Within r2SCAN+rVV10, monoclinic (P21/c) Hf0.5Zr0.5O2 with Ho on 18.8% of the cation sites and compensating vacancies on 4.69% of the O sites (stress-free, one quasi-random Hf13Zr13Ho6O61 cell) is found to have a monoclinic angle β of 98.5 ° and a cell volume normalised by the number of cation sites of 35.62 Å³. lithium-doped Hf0.5Zr0.5O2, monoclinic P21/c polymorph, 6.25% cation-site substitution, 4.69% of O sites vacant as compensation (stress-free, one quasi-random Hf15Zr15Li2O61 cell) was studied in r2SCAN+rVV10, where its monoclinic angle β equals 99.2 ° and its cell volume normalised by the number of cation sites equals 34.57 Å³. Within r2SCAN+rVV10, monoclinic (P21/c) Hf0.75Zr0.25O2 with Sc on 12.5% of the cation sites and compensating vacancies on 3.12% of the O sites (stress-free, one quasi-random Hf21Zr7Sc4O62 cell) is found to have a monoclinic angle β of 99.4 ° and a cell volume normalised by the number of cation sites of 34.45 Å³.